Cr2TaNbC4 in R3m, R3m ordered phase, 30% dissimilar pairs by PET-OMat-S (machine-learned potential) → energy of formation -0.17 eV per atom
C8H8I4 in P21/c by r2SCAN+D3(BJ) → mean electron mass 1.72 electron masses